Calculated properties

compound  symmetry  system  functional  remark  thermopower at 600 K for a doping level of 1e+18 cm⁻³ [μV K⁻¹]  thermopower at 600 K for a doping level of 1e+19 cm⁻³ [μV K⁻¹]  thermopower at 600 K for a doping level of 1e+20 cm⁻³ [μV K⁻¹]  thermopower at 600 K for a doping level of 1e+21 cm⁻³ [μV K⁻¹]
BaNpO4(OH)·H2O  P-1  n-type conduction  HSE06 + SOC  The electrons are so heavy that they may hop rather than move in bands, which the calculation assumes  -801  -603  -404  -202
Ga3Cs  I-4m2  p-type transport  HSE06 + SOC  -  270  417  240  75